First-principles data

Task: estimate the LAK on r²SCAN geometries result for an O atom (bonded to 1 In, 1 Ga and 1 Zn; 2.87 Å from the defect) at an O vacancy (charge +2; the missing O was bonded to 1 In and 3 Zn; nearest metals Zn at 2.2 Å, In at 2.3 Å, Zn at 2.5 Å, Zn at 2.5 Å and Zn at 3.4 Å) in amorphous In-Ga-Zn-O (In:Ga:Zn = 3:1:2) (remark: such values missed their lab check; a learned potential made the glass).
Answer: ¹⁷O quadrupole coupling constant (C_Q) 5.21 MHz

Task: estimate the transition-state theory on rev-vdW-DF2//r²SCAN+rVV10 result for the reaction SiH3CH3(g) → SiH2CH3* + H* (dissociative adsorption; SiH2CH3 goes to the C atom and H to the Si atom) at the two atoms of one dimer (bare Si and bare C) on clean silicon (001) surface with a 2×1 reconstruction (2.36 nm² cell) (remark: r2SCAN+rVV10 missed its lab check on barriers).
Answer: log10 k (s⁻¹) for barrier crossing from the adsorbed state, 800 °C 11.2 and log10 k (s⁻¹) for barrier crossing from the adsorbed state, 1000 °C 11.3

Q: What does r²SCAN+rVV10 give for a free-standing (110) film of 10 cation layers cut from zinc blende (F-43m) AlN (indexed on a 4.4 × 4.4 × 4.4 Å cell, bare) (remark: this method missed its lab check)?
A: The Δd_1,2/d_bulk (cation layers counted from the surface, average of both surfaces) is -15.5 %, the Δd_2,3/d_bulk (cation layers counted from the surface, average of both surfaces) is 3.9 %, the Δd_3,4/d_bulk (cation layers counted from the surface, average of both surfaces) is -1.1 %, the Δd_4,5/d_bulk (cation layers counted from the surface, average of both surfaces) is 0.4 % and the Δd_5,6/d_bulk (cation layers counted from the surface, average of both surfaces) is -0.2 %.

Q: What does RPBE//rev-vdW-DF2 give for the reaction Al(CH3)(Cp)* → Al(Cp)* + CH3* on Al-terminated Al3Ta(110) (remark: this method puts whole depositions too far uphill)?
A: The surface reaction energy ΔE, each adsorbate in its own cell is 0.10 eV.

Q: What does transition-state theory on optB88-vdW//r²SCAN+rVV10 give for tetrakis(dimethylamido)hafnium adsorbed on a full inhibitor layer of pivalic acid (bound by tBuCOOH → C5H9O2* + ½ H2; 3.8 per nm²) on bare ruthenium(0001) (1.57 nm² cell, gas at 10 Pa) (remark: not checked against measurements; with estimated vibrations)?
A: The log10(θ) at adsorption-desorption equilibrium for the intact molecule, 250 °C, reactions ignored is -7.7.

Task: estimate the ωB97M-V//ωB97X-D3(BJ) result for the gas-phase dissociation HfMe(NMe2)⁺ → HfMe + NMe2⁺ (remark: not checked against measurements; a ground state's spin is unsure; the ion is taken intact, though it has a lower isomer).
Answer: D(0 K) 6.56 eV

Q: What does rev-vdW-DF2//r²SCAN+rVV10 give for the reaction O-H* + AlMe2Cl → O-AlMeCl* + CH4 (first ligand exchange) on α-cristobalite SiO2(101) with 4.9 Q3 silanols (single Si-OH) per nm² (1.63 nm² cell) (remark: not checked against measurements)?
A: The adsorption energy before reaction (negative if bound) is -1.27 eV, the reaction energy ΔE, separated reactants → separated products is -2.61 eV, the energy of reaction from isolated reactants to adsorbed products, before any product desorbs is -2.75 eV and the desorption energy of the gaseous product is 0.14 eV.

Task: estimate the PBEsol result for Si-substituted Hf0.5Zr0.5O2 (monoclinic, P21/c) with a Si cation fraction of 6.25% (clamped to the polar phase's (111) plane at +3% biaxial strain, in its own lowest orientation, one quasi-random Hf15Zr15Si2O64 cell) (remark: not checked against measurements).
Answer: tr(ε^S)/3 (static, relative) 20.8, clamped out-of-plane static dielectric constant, long axis tilted ~55° and 2-fold axis ~55° from the film normal, the normal lying within the obtuse angle 20.6, direction-averaged optical permittivity 5.16, lowest eigenvalue of the clamped static dielectric tensor 16.8, intermediate principal static dielectric constant (strain-clamped) 22.0 and largest eigenvalue of the static dielectric tensor at fixed strain 23.6

Task: estimate the PBE0-D3(BJ) on r²SCAN+rVV10 geometries result for the reaction Si-O + NH3 → Si-NH2 + H-O of one molecule with one Si-O bond in amorphous Si40O40N18C10H14 cell representing SiOCN with 11 at.% H (at one 1.68 Å bond picked for a low transition state, with the attacked Si bonded to 2 O, 1 N and 1 C, and the leaving O to 2 Si at an angle of 153° to the bond) (remark: not checked against measurements; the glass is a bond-switching model; other bonds change too).
Answer: encounter complex energy relative to the infinitely separated molecule and glass -0.42 eV

Task: estimate the B2GP-PLYP-D3(BJ)//ωB97X-D3(BJ) result for the gas-phase dissociative electron attachment e⁻ + Mo(NtBu)2Br → Mo(NtBu)Br⁻ + NtBu (remark: not checked against measurements; spin-contaminated).
Answer: minimum energy thermochemically required for the reaction at 0 K 3.53 eV

Task: estimate the r²SCAN + transition-state theory with r²SCAN vibrations result for Al3Nb [I4/mmm] (0.2 at.% excess Nb, D022 structure) (remark: this method missed its lab check on diffusion in compounds; leaves out a mechanism that could be faster; uses lower magnetic states in which it wasn't relaxed; a lower path may exist).
Answer: local Arrhenius slope −k_B ∂ln D/∂(1/T) at 300 °C for net-transport, non-tracer D of whole formula units within the basal plane 2.70 eV, log10 of the mass-transport (not tracer) diffusion coefficient of whole formula units in cm²/s at 100 °C in the basal plane -40.1, log10 of the mass-transport (not tracer) diffusion coefficient of whole formula units in cm²/s at 300 °C in the basal plane -27.4, log10 of the mass-transport (not tracer) diffusion coefficient of whole formula units in cm²/s at 400 °C in the basal plane -23.8, basal-plane Arrhenius prefactor of the formula-unit diffusivity for net mass transport, non-tracer 0.0003 cm²/s and ΔV* of the net-transport diffusivity of whole formula units (not tracer), in the basal plane 0.81 atomic volumes

Q: What does RPBE//rev-vdW-DF2 give for H abstraction from adsorbed cyclo[C(CHCH2)CHCHCHCH] giving adsorbed cyclo[C(CCH2)CHCHCHCH] and adsorbed H on Ru/Si-terminated CsCl-type RuSi(110) (remark: the barrier may be too low, as DFT didn't follow the whole path)?
A: The forward activation barrier from the adsorbed reactant is 1.46 eV.

Task: estimate the HSE06 ΔSCF on r²SCAN geometries result for a Ga atom (with a share of the trapped electrons; neighbours O at 1.85, 1.87 and 1.90 Å; nearest metal In at 2.79 Å; 1.66 Å from the defect) at an O vacancy holding one H (charge -1; as H on metal; the missing O was bonded to 4 In; nearest metals Ga at 1.7 Å, In at 1.7 Å, In at 1.8 Å, In at 3.2 Å and Zn at 3.6 Å) in amorphous In-Ga-Zn-O (In:Ga:Zn = 4:1:1) (remark: not checked against measurements; a learned potential made the glass; it may ionize in a larger cell; metals trap two of the electrons, and in HSE06 such forms are almost never as stable as charge +1; without the cell's charged background, about 0.2 eV higher per unit of positive charge).
Answer: Ga 2p core-level binding energy shift relative to the Ga average in the defect-free film -0.68 eV

Q: What does r²SCAN+rVV10 give for single Bi atom on free-standing monolayer 1H-WSe2 with one Se of the top layer substituted by O (remark: not checked against measurements; assumes that the spin changes freely)?
A: The crossing barrier from the upper face to the lower face, with the landed adatom as initial state is 6.29 eV and the permeation barrier through the sheet from the lower side, relative to the adsorption site where the atom lands is 6.13 eV.

Q: What does rev-vdW-DF2//r²SCAN+rVV10 give for the reaction O-H* + HfCp2Cl2 → O-Hf(C5H5)Cl2* + CpH (HfCp2Cl2 = dichlorobis(cyclopentadienyl)hafnium) on a-Ta2O5 with a surface OH coverage of 4.7 per nm² (1.27 nm² cell) (remark: not checked against measurements; one patch of a glass that a learned potential made; the slab has a lower form)?
A: The final-state energy with products adsorbed, relative to reactants at infinite separation is -1.25 eV, the overall reaction energy, separated reactants to separated products is -0.73 eV and the desorption energy of the gaseous by-product is 0.52 eV.

Q: What does r²SCAN give for an In atom (neighbours O at 2.12, 2.13, 2.15, 2.16 and 2.28 Å; nearest metal In at 3.08 Å; 2.23 Å from the defect) at an O vacancy (charge +1; the missing O was bonded to 2 In and 1 Ga; nearest metals In at 1.9 Å, Ga at 2.2 Å, In at 2.2 Å, Zn at 3.8 Å and In at 3.9 Å) in amorphous In-Ga-Zn-O (In:Ga:Zn = 2:1:1) (remark: a learned potential made the glass; this form is never the stable one in HSE06)?
A: The s-projected atomic spin population (PAW sphere) is 0.003 electrons, the spin-up minus spin-down p occupancy of the atom's PAW sphere is 0.009 electrons and the d-orbital spin population in the atom's PAW sphere is 0.007 electrons.